Calculated properties

With PET-MAD-S 1.6 (machine-learned potential), we obtain for Pb4SnS4Se (R-3m) (under biaxial strain of +1% in the (0001) plane) (remark: without LO-TO splitting) a maximum zone-center phonon frequency (no LO-TO splitting) of 247 cm⁻¹.